DFT results

When CeNi2B2C (I4/mmm) is calculated with r2SCAN meta-GGA (remark: doubtful: it includes the strain energy of another functional's geometry), the formation enthalpy is -0.5 eV atom⁻¹.

We ran HSE06@PBE on ordered Mg0.8Cd0.2O (R-3m) and found that its calculated electronic band gap is 3.8 eV.

When the (110) face of 3C-SiC (F-43m) (9.2 Å film with H-terminated surfaces) is calculated with DFT (PBEsol), the centre-to-centre vertical distance between the film's highest and lowest atoms other than hydrogen is 7.678 Å and the d_min (non-H atoms only) is 1.868 Å.

When Cd4Mg4Se3Te5 (Pm) is calculated with PW91, the electron band mass is 0.13 m0.